Formula, Space group, experimental value, Theory, Computed E_g [eV]
MgMoN2, "P6_3/mmc, No. 194", -, rev-vdW-DF2, 0.77
ZnAlSbTe, Pmn21, -, DD-r²SCANH with spin-orbit coupling, 2.14
CdZn2O3, "Imm2, No. 44", -, HSE06 hybrid DFT, 1.71
stannite Ag2CdGeSe4, -, -, r²SCAN+rVV10, 0.26
monoclinic Ga2O3, -, "band gap = 4.8 eV (β, 298 K)", r²SCAN0, 5.57
orthorhombic perovskite ScAlO3, -, -, GW (G0W0@r²SCAN), 7.67
La5AlSi2O13, "Pm, No. 6", -, HSE06 hybrid DFT, 6.11
Li2CdTiO4, I-42m, -, r²SCANh, 4.37
Sr3Ge6O9N4, "P3, No. 143", -, HSE06 hybrid DFT, 4.60
LaAgOTe, "P4/nmm, No. 129", -, r2SCAN meta-GGA, 2.02
Ta12WO33, "C2, No. 5", -, HSE06 hybrid DFT, 3.73
Ca2Mg2As2O, "I4/mmm, No. 139", -, HSE06 hybrid DFT, 1.74